First-principles data

ordered In₀.₂₅Ga₀.₂₅Al₀.₅P (space group Cm) / r2SCAN / lattice parameter a 13.09 Å / b 3.940 Å / c 6.830 Å / ρ_calc 3.470 g/cm^3 / ⟨d_NN⟩ 2.382 Å / angle β between the conventional lattice vectors a and c 100.0 deg
CaGa2O4 (space group P21/m) / r2SCAN (remark: doubtful) / hole eff. mass (directional harmonic avg.) 1.517 m₀
Ni₄Pt (space group I4/m), [110] axis strained uniaxially by -4.5% / N12 / DOS within ~0.2 eV of E_F 1.510 states/eV per atom / spin polarization ratio near the Fermi energy -72.23 % / largest single-site spin moment (m_max) 0.608 μB
CoTe (space group P6₃/mmc), lattice fixed to that of CrTe / r2SCAN / magnetization M 1.00 Bohr magnetons per atom
MgGeP2 (space group I-42d), +2% biaxial strain in the (100) plane / HSE06 / volume per atom 22.5 Å³ per atom
AlCu (space group Pm3̄m), +2.4% (001) biaxial strain / HSE06 / DOS within ~0.2 eV of E_F 0.237 states/eV per atom / mean carrier speed at the Fermi energy 10.28 10⁵ m/s / average in-plane normal stress (+ tensile, − compressive) -0.485 GPa
ordered TiPtGe₀.₂₅Si₀.₇₅ (space group I4̄2m) / OFR2 (remark: doubtful: it includes the strain energy of another functional's geometry) / formation energy from the elements -0.99 eV per atom
Nb6VAl (space group Cmmm) / HSE06 / calculated band-gap energy 0.00 eV
TiNb3Al4 (space group Pm) / AM05 (remark: doubtful: it includes the strain energy of another functional's geometry) / mixing energy relative to TiAl and NbAl in the Pnma structure -1.277 meV atom⁻¹
ordered WSi₀.₅Ge₀.₅ (space group P2/m) / HSE06 / bulk modulus 223 GPa
ordered ZrTiGe₀.₅Si₀.₅ (space group P4mm), +2% (001) biaxial strain / LAK / DOS within ~0.2 eV of E_F 0.817 states/eV per atom / E_strained − E_unstrained 12.18 meV atom⁻¹ / average in-plane normal stress (+ tensile, − compressive) 5.097 GPa
AlYZr₂ (space group P4/mmm) / r2SCAN (remark: without LO-TO splitting) / highest phonon wavenumber at q = 0 (without LO–TO splitting) 234 cm⁻¹
CCuS₂Ta₂ (space group P3m1) / PET-OMAD-S (machine-learned potential) / elastic stiffness c44 25.05 GPa / Poisson's ratio from the Hill-averaged bulk and shear moduli 0.373 / longitudinal sound velocity v_l (polycrystalline) 4.750 km s⁻¹ / v_t (polycrystal) 2.138 km s⁻¹ / Debye temperature from elastic constants 295.9 K
CdMnO₃Zn (space group P3̄m1), lattice fixed to that of MgCdZnO₃ / PBEsol (remark: without LO-TO splitting) / highest phonon wavenumber at q = 0 (without LO–TO splitting) 489 cm⁻¹
F₆InZn (space group R3̄), under +3.6% shear between [0001] and [11̄00] / HSE06 / calculated band-gap energy 0.00 eV
Co₂CuNb₃ (space group P3̄m1), [112̄0] axis strained uniaxially by +2% / OFR2 / DOS within ~0.2 eV of E_F 0.860 states/eV per atom / E_strained − E_unstrained 3.383 meV atom⁻¹ / uniaxial stress (tension positive) 3.957 GPa
Al₃Pt (space group P6₃/mmc) / HSE06 / formation energy from the elements -0.59 eV per atom
ordered Sc₀.₅In₀.₅N (space group P4̄m2) / PBEsol / m_e* 0.27 m₀
BiLaO₆Ti (space group P312) / SevenNet-l3i5 (machine-learned potential) / bulk modulus 117 GPa
ordered Ba₀.₅Sr₂.₅MgAg₂ (space group I4/mmm) / r2SCAN / volume per atom 32.7 Å³ per atom
CNNb₂W₂ (space group I4̄m2) / TM (remark: doubtful: it includes the strain energy of another functional's geometry) / formation energy from the elements -0.46 eV per atom
ordered Mg₀.₁₂₅Cd₀.₅Hg₀.₃₇₅S (space group P3m1) / PBEsol (remark: without LO-TO splitting) / highest phonon wavenumber at q = 0 (without LO–TO splitting) 355 cm⁻¹
Ti (space group P6/mmm) / spline MEAM (force field) (remark: without LO-TO splitting) / highest phonon wavenumber at q = 0 (without LO–TO splitting) 212 cm⁻¹
HNaTe (space group P2₁/m) / PBEsol / formation energy from the elements -0.37 eV per atom